Calculated properties

crystal; symmetry; case; method; remark; result
Ga3AlPt4Ge4; P-43m, no. 215; -; HSE06; -; mean atomic volume 17.6 Å³ per atom
Sr2Ru2NiIrAs4; C222; -3.6% biaxial strain in the (010) plane, other dimensions held; PET-OMat-S (machine-learned potential); without LO-TO splitting; highest Γ-point phonon frequency 296 cm⁻¹
gallium selenide; Pnnm, no. 58; -; r2SCAN; doubtful: two programs disagree under PBEsol; "lattice parameter along the a axis 5.896 Å; length of lattice vector b 9.300 Å"
In2ZrSi; I4/mmm, no. 139; -; HSE06; -; "DOS within ~0.2 eV of E_F 0.426 states/eV per atom; avg. Fermi velocity v_F 5.944 10⁵ m/s; Voigt–Reuss–Hill shear modulus 45.09 GPa; E_VRH 117.1 GPa; c11 166.6 GPa; c12 102.8 GPa"
HgMg3S2Se2; R3m, no. 160; -; r2SCAN; without LO-TO splitting; highest Γ-point phonon frequency 372 cm⁻¹
silicon tetrachloride; C2/c, no. 15; at 3 GPa; rev-vdW-DF2; -; calculated minimum direct band gap 5.575 eV
Hg2AgBS4; Pmn21, no. 31; -; PBEsol; -; compression modulus 72 GPa
AuNbTiHf; P4mm, no. 99; -; SOGGA11; -; "DOS within ~0.2 eV of E_F 1.084 states/eV per atom; avg. Fermi velocity v_F 3.454 10⁵ m/s"